As measured, H2NiO2 (P-3m1) has a density of 3.948 g/cm³ (β). We ran r2SCAN+rVV10 on β-H2NiO2 and found that its density is 4.11 g/cm³, its energy above competing phases is 7 meV/atom and its cohesive energy is 4.18 eV/atom.

When B2F10H2Mg [P21/c] is calculated with r2SCAN+rVV10, the density is 2.55 g/cm³, the energy above competing phases is 2 meV/atom and the cohesive energy is 4.74 eV/atom.

We ran DFT-PBE on Ti4SnB4S [P-6m2] and found that its density is 5.37 g/cm³, its energy above competing phases is 13 meV/atom, its cohesive energy is 6.23 eV/atom and its states at Fermi level is 0.29 per eV per atom.

When Ta4RuC3 [R-3m] is calculated with DFT-PBE, the density is 14.17 g/cm³, the energy above competing phases is 53 meV/atom, the cohesive energy is 8.37 eV/atom and the states at Fermi level is 0.47 per eV per atom.

We ran DFT-r2SCAN on PbIr2S4 [Fd-3m] and found that its density is 8.06 g/cm³, its energy above competing phases is 131 meV/atom and its cohesive energy is 4.55 eV/atom.

When UWB4 [Cmmm] is calculated with DFT-r2SCAN, the density is 12.17 g/cm³, the cohesive energy is 6.91 eV/atom and the states at Fermi level is 0.377 per eV per atom.

When ThSi (FeB type, Pnma) is measured, the density is 9.08 g/cm³ (x-ray). When ThSi [Cmcm] is calculated with DFT-r2SCAN, the density is 8.84 g/cm³, the energy above competing phases is 15 meV/atom, the cohesive energy is 6.01 eV/atom and the states at Fermi level is 0.57 per eV per atom.

We ran DFT-r2SCAN on HgNTi3 [Cmcm] and found that its density is 8.09 g/cm³, its cohesive energy is 4.81 eV/atom and its states at Fermi level is 0.598 per eV per atom.

When Ba3HfO9Re2 [P4/mmm] is calculated with DFT-r2SCAN, the density is 8.91 g/cm³ and the cohesive energy is 6.23 eV/atom.

When MgS6Ta2 [C2/m] is calculated with DFT-r2SCAN, the density is 5.85 g/cm³ and the cohesive energy is 5.06 eV/atom.

When Ca4K4Mo2S9 [P-1] is calculated with DFT-r2SCAN, the density is 2.70 g/cm³ and the cohesive energy is 4.23 eV/atom.

When Li5BiS4 [R-3m] is calculated with r2SCAN+rVV10, the density is 3.42 g/cm³, the energy above competing phases is 22 meV/atom and the cohesive energy is 3.53 eV/atom.

When AuBi2CuK4 [C2/m] is calculated with r2SCAN+rVV10, the density is 5.17 g/cm³ and the cohesive energy is 2.48 eV/atom.

When Cl4Ge [P21/c] is calculated with r2SCAN+D4, the density is 2.43 g/cm³ and the energy above competing phases is -339 meV/atom.

We ran r2SCAN+U on CuNiO2 [I41/amd] and found that its density is 6.82 g/cm³ and its energy above competing phases is 94 meV/atom.

We ran DFT-r2SCAN on CaCs2O2 [Ibam] and found that its density is 4.55 g/cm³, its energy above competing phases is 97 meV/atom and its cohesive energy is 3.69 eV/atom.